Calculated properties

Rh4NiIn5 [P4/mmm], (110) slab, 4.4 Å film by PBEsol → surface energy 1.38 J m⁻²
Nb2MoTe6 [C2/m] by rev-vdW-DF2 (remark: doubtful) → N(E) within ~0.2 eV of EF 0.359 states/eV per atom
CrCo2 [Cmcm], (001) slab, 9.8 Å film by r2SCAN (remark: doubtful) → average distance from each atom to its closest neighbor 2.411 Å, slab thickness between the outermost nuclei 8.211 Å, minimum nearest-neighbour distance 2.393 Å
Li4SeO5 [C2/c], (001) slab, 7.8 Å film by HSE06 → average distance from each atom to its closest neighbor 1.790 Å, slab thickness between the outermost nuclei 6.450 Å, minimum nearest-neighbour distance 1.679 Å